First-principles data

At the MACE-MPA-0 (machine-learned potential) level, Cr2Co2C (R-3m, no. 166) shows a second-order elastic constant C44 of 79.03 GPa, a ν_VRH of 0.313, a longitudinal sound speed in the polycrystalline material of 6.634 km/s, a transverse elastic wave velocity in the polycrystal of 3.463 km/s and an elastic Debye temperature θD of 532.4 K.
At the LDA level, VNi2 (I4/mmm) shows a calculated energy band gap of 0.00 eV.